Simulation summary

With one-shot HSE06 on r2SCAN+rVV10 orbitals and geometries, we obtain for a free-standing (110) film of 8 cation layers cut from polar orthorhombic (Pca21) ZrO2 (polar axis c, with 1 HCl taken up on each face per 37 Å² cell) (remark: this method missed its lab check; sensitive to the arrangement of H; the k-mesh can miss a band edge) a mean bulk-based ionization potential (IP) of the top and bottom surfaces of 8.79 eV.

With one-shot HSE06 on r2SCAN+rVV10 orbitals and geometries, we obtain for a vacuum-separated Hf0.5Zr0.5O2 (-101) slab containing 4 cation layers and constructed from the monoclinic structure (space group P21/c) (bare, with alternating planes of hafnium and zirconium) (remark: not checked against measurements; the film left that phase as it relaxed, and what it became depends on the search; the k-mesh can miss a band edge) an IP (average of both sides) of 7.38 eV, a mean electron affinity of the two faces of 1.74 eV and a calculated energy band gap (counting any surface states) of 5.64 eV.

With one-shot HSE06 on r2SCAN+rVV10 orbitals and geometries, we obtain for an unsupported (100) nanosheet comprising 6 cationic layers of orthorhombic Pca21-HfO2 (bulk spontaneous polarization along [001], 1×2 surface supercell, clean faces) (remark: not checked against measurements; the k-mesh can miss a band edge) an IP (average of both sides) of 8.43 eV, a mean electron affinity of the two faces of 2.91 eV and a calculated energy band gap (counting any surface states) of 5.53 eV.